First-principles data

PET-OMat-S (machine-learned potential) gives an ultrathin sheet of Sc2 Sn1 Te4 a formation energy per atom of -0.90 eV per atom.

DFT-PBE gives O8 Rh1 Ta3 (P2/m, no. 10) a formation energy per atom of -2.27 eV per atom.